* ordered TiS0.4Se1.2Te0.4 (P3m1, trigonal): r²SCAN+rVV10 formation energy per atom -1.27 eV per atom